| compound | system | theory | remark | result |
|---|---|---|---|---|
| adsorption system of NH$_{2}$ on hydroxylated HfO$_{2}$($\bar{1}$11) (monoclinic phase), 2.3 terminal and 2.3 bridging OH nm^-2 | coverage 0.76 × 10¹⁴ cm⁻², molecular state | r²SCAN+rVV10 | not checked against measurements | adsorption energy (negative if bound) -1.31 eV |
| non-crystalline Al$_{2}$O$_{3}$ with 7.2 surface OH groups per square nanometer | reaction O-H* + HfCp2Me2 → O-Hf(C5H5)2Me* + CH4 (HfCp2Me2 = bis(cyclopentadienyl)dimethylhafnium), A = 1.11 nm², P = 10 Pa | transition-state theory on ωB97M-V//r²SCAN+rVV10 | r2SCAN+rVV10 missed its lab check on sticking probabilities; includes a surface proton's move; one patch of a glass that a learned potential made; the slab has a lower form | Arrhenius activation energy at 250 °C, relative to the adsorbed state 0.32 eV; log k (base 10, k in s⁻¹) for the surface reaction from the adsorbed state at 250 °C 10.0 |